rhombohedral BST50 (R3m) by HSEsol → calculated bandgap energy 3.72 eV [measured: Ba0.5Sr0.5TiO3 (alloy, Pm-3m): optical gap = 3.05 eV (film, spin-coated at 5500 rpm on Si(100), annealed 850 C, reflectance Tauc plot)]
trigonal Cd3Zn3SSe5 (P3m1) by PET-OMAD-S (machine-learned potential) → B0 57 GPa